* NbSc<sub>2</sub>LiO<sub>6</sub> (R3, no. 146): MACE-MPA-0 (machine-learned potential) bulk modulus 92 GPa